{"formula": "cubic InMgRh2", "sg": "#225", "case": "silver at the rhodium position (Ag(Rh)), 1 in 16", "xc": "PBEsol", "density of electronic states g(E) within roughly 0.4 eV on either side of the Fermi level [states/eV per atom]": 0.302}
{"formula": "Nb6Se3S", "sg": "Amm2", "xc": "r²SCAN+D3(BJ)", "density of electronic states g(E) within roughly 0.4 eV on either side of the Fermi level [states/eV per atom]": 0.505, "energy of mixing ΔE_mix (reference states: Nb3Se2 and Nb3S2, both in space group I4/mmm) [meV/atom]": 4.125}